Crystal  Space group  System  Theory  Remark  Result
YAl3N4  Cm  O_{i}, an ordered alloy  DD-RSH-CAM  a lower state may be missing; a further charge may be stable; this method missed its lab check  maximum stable charge state, q_max 2 e
InAlP2  P-4m2  Pd_{i}  DD-RSH-CAM  a lower state may be missing; a further charge may be stable; this method missed its lab check  maximum stable charge state, q_max 1 e; lower end of the stable charge-state range 0.00 e